First-principles data

HSE06 hybrid DFT run on BN in F-43m, vacancy of B next to interstitial H, charge +1, spin 3/2, about C3v symmetry, nucleus: B with 4 N at 1.53 to 1.57 Å, 1.53 Å from the atom with the most spin, mean of 3 alike (remark: a state with opposed spins is lower; not HSE06's ground state; in a test radical the isotropic part was over 25% off the all-electron value) finished: boron-11 hyperfine tensor eigenvalue closest to zero = -5.30 MHz, intermediate-magnitude principal value of the ¹¹B hyperfine tensor = -8.09 MHz, boron-11 HFC principal value (largest in magnitude) = -9.01 MHz, core spin-polarisation contribution to the ¹¹B Fermi contact term = 0.51 MHz